At the rev-vdW-DF2//r2SCAN+rVV10 level, the reaction Mo(C6H6)2 → C12H11Mo* + H* (by C-H scission) on bare C54-TiSi2(001) (1.57 nm² cell) (remark: not checked against measurements; a structure isn't fully relaxed; the slab has a lower form) shows a ΔE, separated reactants → adsorbed products of -2.69 eV.

Measurements on GaN (P63mc) find a thermal conductivity of 200 W/(m K) (along c). According to HSE06 (partly with r2SCAN force constants) + Boltzmann transport (3- and 4-phonon and isotope scattering), wurtzite GaN (remark: only informally compared with measurements) has an in-plane (⊥ c) lattice thermal conductivity at room temperature of 241 W m⁻¹ K⁻¹ and a c-axis lattice thermal conductivity κL at room temperature of 233 W m⁻¹ K⁻¹.

At the DFT (r2SCAN) level, Ca and Ta co-doped wurtzite GaN (25% and 12.5% of cation sites, respectively) (stress-free, one quasi-random Ga30Ca12Ta6N48 cell) (remark: the same calculation in r2SCAN+rVV10 missed its lab check) shows an ε∞ perpendicular to c of 5.82 and an out-of-plane optical dielectric constant (parallel to c) of 5.79.

According to rev-vdW-DF2, adsorbed AlH2F on Ru(0001) has a shortest Al–Ru bond length between adsorbate and surface of 2.52 Å, a shortest H–Ru bond length between adsorbate and surface of 1.68 Å, an Al–F bond distance in the adsorbate of 1.66 Å and an Al–H bond distance in the adsorbate of 1.93 Å.

At the RPBE level, the coincidence interface of Rh(111) with N-terminated TiN(111) (matched at 16:13 surface cells, rotated by 13.9°, TiN strained by -0.4% and -0.4%) (remark: the same calculation in r2SCAN missed its lab check; an idealized interface) shows a work of adhesion of 1.33 J/m^2.

According to rev-vdW-DF2, one Ni atom on free-standing monolayer 1H-NbS2 with one S vacancy in the upper face (where it lands from above) (remark: the same calculation in r2SCAN+rVV10 missed its lab check) has an out-of-plane position relative to the sheet centre plane of 1.57 Å.

According to scalar-relativistic r2SCAN, a free pair of neutral oxygen and mercury atoms (lowest electronic state found, spin-unrestricted) has a difference between the numbers of majority- and minority-spin electrons at 1.8 Å of 0.00 and a difference between the numbers of majority- and minority-spin electrons at 2 Å of 2.

According to HSE06 (relaxed in HSE06), one F atom replacing one O atom in amorphous In-Ga-Zn oxide (In:Ga:Zn atomic ratio 1:2:1) (remark: a learned potential made the glass; not checked against measurements; some of its traps are shallow in r2SCAN, and may ionise in a larger cell) has a transition energy E(+1/-1), standard deviation over sites of 0.23 eV.

According to RPBE//rev-vdW-DF2, C adatom on Mo(110) precovered with 7.1 CO per nm² (1.12 nm² cell) (remark: the same calculation in rev-vdW-DF2 missed its lab check on clean surfaces; the layer rearranges into a higher form than its reference, and a lower one may exist) has a reaction energy of formation from gaseous CH4 and gaseous H2 of 1.71 eV and a change in E_ads with respect to the pristine surface (positive = less strongly bound) of 0.43 eV.

At the DFT (r2SCAN) level, P on N's site at the prismatic stacking fault on (11-20) in AlN (space group P63mc) (with a shift of 1/2[1-101], charge 0) (remark: not checked against measurements) shows a segregation energy at the site closest to the fault plane (negative = bound) of -0.561 eV.

At the scalar-relativistic CCSD(T) level, an isolated pair of neutral Cs and Pb atoms (lowest electronic state found, head-on collision, by centre-of-mass energy) (remark: not checked against measurements; lacks spin-orbit coupling, which matters here) shows a r_min at 1 eV of 2.601 Å, a r_min at 3 eV of 2.350 Å, a r_min at 10 eV of 2.019 Å, a r_min at 30 eV of 1.694 Å and a r_min at 100 eV of 1.347 Å.

According to DFT (PBEsol), a B(Si) center in NiSi2 (space group Fm-3m) (remark: not checked against measurements) has a defect relaxation volume of -8.3 Å^3, a strain derivative of the formation energy under tensile biaxial strain in the (001) plane of 48 meV/% and a formation energy change per unit tensile strain under [100] uniaxial stress of 14 meV/%.